Calculated properties

Formula, Symmetry, Method, Result
Ca2Pd4CuGa3, P-4m2, r2SCAN, elastic stiffness constant C11 114 GPa; elastic stiffness constant C12 81.2 GPa; elastic stiffness constant C13 92.2 GPa; elastic stiffness constant C33 137 GPa; elastic stiffness constant C44 28.9 GPa; elastic stiffness constant C66 38.9 GPa
orthorhombic AlNbB4, "Immm, orthorhombic", r2SCAN, elastic stiffness constant C44 124 GPa; elastic stiffness constant C55 171 GPa; elastic stiffness constant C66 205 GPa